Simulation summary

the gas-phase dissociative ionization e⁻ + MoO2Cl(NMe2) → MoO2(NMe2)⁺ + Cl + 2 e⁻
functional: ωB97M-V//ωB97X-D3(BJ)
remark: not checked against measurements
thermochemical threshold energy at 0 K: 12.34 eV

gas-phase electron–SeF6 collision process yielding the SeF5⁺ fragment ion, a neutral F atom and 2 free electrons
functional: CCSD(T)//ωB97X-D3(BJ)
remark: not checked against measurements
thermochemical threshold energy at 0 K: 14.53 eV

gas-phase ion-pair formation e⁻ + BMeI → BMe⁺ + I⁻ + e⁻
functional: PBE0-D3(BJ)//ωB97X-D3(BJ)
remark: not checked against measurements
thermochemical threshold energy at 0 K: 8.37 eV

gas-phase ion-pair formation e⁻ + BH(OtBu) → BH⁻ + OtBu⁺ (rearranged) + e⁻
functional: ωB97M-V//ωB97X-D3(BJ)
remark: not checked against measurements
thermochemical threshold energy at 0 K: 10.78 eV

reaction BH(OH)2(g) + e⁻ → BH(OH)⁺(g) + OH(g) + 2e⁻
functional: ωB97M-V//ωB97X-D3(BJ)
remark: not checked against measurements
thermochemical threshold energy at 0 K: 13.22 eV

the gas-phase ion-pair formation e⁻ + InMe2F → InMeF⁺ + CH3⁻ + e⁻
functional: ωB97M-V//ωB97X-D3(BJ)
remark: not checked against measurements
thermochemical threshold energy at 0 K: 9.80 eV

the gas-phase dissociative ionization e⁻ + HfCl3(OMe) → HfCl3 + OCH3⁺ (rearranged) + 2 e⁻
functional: PBE0-D3(BJ)//ωB97X-D3(BJ)
remark: not checked against measurements
thermochemical threshold energy at 0 K: 12.54 eV

gas-phase ion-pair formation e⁻ + AlH(iBu) → Al(iBu)⁺ + H⁻ + e⁻
functional: r2SCAN-D4//ωB97X-D3(BJ)
remark: not checked against measurements
thermochemical threshold energy at 0 K: 8.55 eV